Calculated properties

InGa3PAs3 in Amm2, Si_Ga defect (next to 2 As and 2 P), 1 out of 12 | PBEsol | theoretical ε(lowest unoccupied) − ε(highest occupied): 0.000 eV